Computed values

Compound	Space group	Theory	Result
VFe9Al2	P4/mmm	r²SCAN+SOC	magnetic anisotropy constant -0.44 MJ/m³; magnetic anisotropy energy -0.040 meV per magnetic atom
Na<sub>4</sub>PtO<sub>4</sub>	#12	HSE06	sizes of the largest moments within atomic spheres (Pt) 0.72 μB; sizes of the largest moments within atomic spheres (O) 0.35 μB